First-principles data

Calculations on tetragonal Mg5SeTe4 (space group I-4m2) (fixed Mg5STe4 cell) with hybrid DFT (HSE06) yield a calculated lowest direct bandgap of 3.196 eV.
Calculations on hexagonal NaGaGe (space group P63/mmc) with CAM-B3LYP yield a calculated lowest direct bandgap of 3.060 eV.
Calculations on tetragonal InGa2PAs2 (space group I-4m2) with hybrid DFT (HSE06) yield a calculated lowest direct bandgap of 1.174 eV and a hole eff. mass (directional harmonic avg.) of 0.146 m₀.
Calculations on tetragonal AgZnVO4 (space group I-4) with HISS yield a calculated lowest direct bandgap of 4.885 eV, a VRH shear modulus G of 18.33 GPa, a Young's modulus (Voigt–Reuss–Hill average) of 50.07 GPa, a C11 of 82.52 GPa, a C12 of 44.42 GPa and a C13 of 55.85 GPa.
With hybrid DFT (HSE06), we obtain for monoclinic Ge2Si3 (space group Cm) a calculated lowest direct bandgap of 1.391 eV.
Calculations on YVS4 (space group I41/amd) with vdW-DF-cx yield a calculated lowest direct bandgap of 0.710 eV.
With hybrid DFT (HSE06), we obtain for WTe2 (space group R3m) a calculated lowest direct bandgap of 1.603 eV.
Calculations on tetragonal Sc2InN3 (space group I4/mmm) (P = 10 GPa) with mBJ yield a calculated lowest direct bandgap of 1.543 eV.